| Compound | Space group | Method | net spin moment [μ_B/atom] |
|---|---|---|---|
| Ge₃Ni | R3̄m, #166 | DFT-r2SCAN | 0.00 |